According to MACE-MPA-0 (machine-learned potential), barium on the lanthanum site (BaLa) in Cu3PdLa2As4 in P-4m2 (1 of 8 replaced) has a ΔE_sub of 0.94 eV.
At the r2SCAN level, manganese on the aluminum site (MnAl) (site 3 of 3) in Al4CO4 in Cmc21 (1 of 24 replaced) shows a total spin moment per cell of 4 μ_B and a highest spin magnetic moment among all atomic sites of 3.486 μ_B.
According to r2SCAN, AcSrO2I in I4mm has a formation enthalpy of -3.13 eV per atom.
According to r2SCAN, the (010) surface plane of Cd2BaCs2Se4 in C2/m (8.9 Å thick) has a CBM depth below vacuum of 2.50 eV.
According to LDA, a neutral missing silicon atom (VSi) (site 4 of 6) in ordered Sn0.25Si0.75 in P1 (Si-rich limit, 32-atom supercell) (remark: doubtful: it includes the strain energy of another functional's geometry) has a formation enthalpy of 2.41 eV.
According to PBEsol, the (10-11) surface plane of AlGaFe3 in R-3m (8.3 Å thick) has a density of states within about 0.2 eV of the Fermi energy of 0.843 states/eV per atom, a spin polarization ratio near the Fermi energy of -30.58 % and a highest spin magnetic moment among all atomic sites of 2.143 μ_B.
According to PBEsol, the (110) surface plane of tetrataenite (NiFe) (8.7 Å thick) has an electron work function of 4.70 eV.
According to r2SCAN, calcium on the sodium site (CaNa) in InNaK2Br4 in P2/m (1 of 4 replaced) (remark: doubtful: the moment doesn't fit the electron count, so bands are partly filled on this k-mesh) has a total spin moment per cell of 0.667 μ_B and a highest spin magnetic moment among all atomic sites of 0.050 μ_B.
At the r2SCAN level, the (100) surface plane of CuAg2SbSe4 in I-42m (8.6 Å thick) shows an average nearest-neighbor distance of 2.496 Å, a film thickness measured between the outermost atomic centers of 8.640 Å and a min. internuclear distance of 2.417 Å.
At the PET-OMat-S+D3(BJ) (machine-learned potential) level, ZrHf4S4Se6 in Cm shows a GH of 28.43 GPa, a modulus of elasticity (Hill average) of 69.04 GPa and an isotropic Poisson ratio (VRH) of 0.214.
According to PBEsol, Pd2Au4In3 in C2/c has a density of states within about 0.4 eV of the Fermi energy of 0.305 states/eV per atom.
According to MS-B86bl, the (001) surface plane of NiIr in I41/amd (7.5 Å thick) has a density of states within about 0.2 eV of the Fermi energy of 1.502 states/eV per atom.
At the HSE06 level, the (100) surface plane of Ga2Ni5Fe in I4/mmm (9.2 Å thick) (remark: doubtful) shows a spin polarization ratio near the Fermi energy of -1.94 %.
At the PBEsol level, GaNiIr2Ti3Si2 in Amm2 shows a V/N of 13.8 Å³ per atom.
According to PET-MAD-S 1.6 (machine-learned potential), Cu5AgPt4 in P4/mmm has a c44 of 89.51 GPa, an isotropic Poisson ratio (VRH) of 0.337, a longitudinal sound velocity vl (polycrystalline) of 4.118 km/s, a transverse sound velocity vt of the polycrystalline aggregate of 2.043 km/s and a Debye temperature from elastic constants of 285.4 K.
According to N12, a film, in (0001) orientation, of Zn6CuZr2 (thickness: approx. 11 Å, indexing: ordered cell) has an electron work function of 4.13 eV.
At the PBEsol level, the (100) surface plane of Ru2ScKO6 in Imm2 (5.6 Å thick) (remark: doubtful: the gap is so narrow that the bands may be crossed or inverted) shows a calculated electronic band gap of 0.03 eV.
According to LDA, a neutral selenium-on-phosphorus antisite (SeP) in Zn4P6N12Se in I-43m (46-site supercell, all Δμ = 0 relative to the elemental phases) (remark: doubtful: it includes the strain energy of another functional's geometry) has a formation enthalpy of 7.44 eV.
At the PBEsol level, the (110) surface plane of double perovskite NbHoBa2O6 (11.9 Å thick) shows a highest spin magnetic moment among all atomic sites of 3.850 μ_B.
According to HSE06, a film, in (100) orientation, of CaRbSb (thickness of about 11 Å, with substitution of the outermost Ca by Ba) has a calculated electronic band gap of 1.13 eV.
At the HSE12 level, Ti in P6/mmm shows a density of states within about 0.4 eV of the Fermi energy of 0.494 states/eV per atom.
According to HSE06, mercury on the silver site (HgAg) (3-fold site) in Ag3RuCa2O6 in C2/m (1 of 9 replaced) (remark: not the ground state) has a total spin moment per cell of 8 μ_B and a highest spin magnetic moment among all atomic sites of 2.171 μ_B.
At the SevenNet-0 (machine-learned potential) level, a neutral Si vacancy (site 2 of 5) in Si5C7 in Pmm2 (48-atom cell, Si-rich) (remark: doubtful: it relaxed to a cell whose proportions differ from the given one's by over 8%) shows a formation enthalpy of 0.10 eV.
According to r2SCAN, a neutral Se-on-S antisite (site 4 of 5) in a sheet of Sn4GeS5Se5 (30-atom cell) has a thickness t measured between outermost atomic centres of 3.372 Å, a mean outward NN displacement Δr around the defect of 0.000 Å and a max. displacement of host atoms of 0.039 Å.
At the HSE06 level, Hf8C4N in R-3m shows a V/N of 15.0 Å³ per atom.
According to WC, a (101) film of TiHg (about 14 Å thick, with Cd for the outermost Hg) has a density of states within about 0.2 eV of the Fermi energy of 1.124 states/eV per atom, a spin polarization ratio near the Fermi energy of 1.81 % and a highest spin magnetic moment among all atomic sites of 1.333 μ_B.
At the r2SCAN level, HfMnCu4Ga2 in P4/mmm shows a V/N of 13.8 Å³ per atom.
At the PBEsol level, a neutral Ag vacancy (site 1 of 2) in PtNi2Ag3O6 in C2/m (36-atom cell) shows a density of states within about 0.4 eV of the Fermi energy of 0.333 states/eV per atom, a spin polarization ratio near the Fermi energy of 71.31 %, a total spin moment per cell of 7.94 μ_B and a highest spin magnetic moment among all atomic sites of 1.270 μ_B.
At the r2SCAN level, a neutral interstitial oxygen atom (O_i) in Al6AgNiTi4 in Imm2 (24-site supercell, all Δμ = 0 relative to the elemental phases) shows a formation enthalpy of -2.85 eV.
At the PBEsol level, a neutral interstitial xenon atom (Xe_i) in GaEu3O6 in Cmc21 (40-site supercell) shows a max. displacement of host atoms of 1.684 Å.
According to HSE06, the (100) surface plane of Ti2Sc2Ge2N in I4/mmm (4.0 Å thick) (remark: doubtful: it includes the strain energy of another functional's geometry) has an E_surf of 1.64 J/m².
At the HSE06 level, the (11-20) surface plane of AuNiPd2 in R-3m (4.1 Å thick) (remark: doubtful: it includes the strain energy of another functional's geometry) shows an E_surf of 1.48 J/m².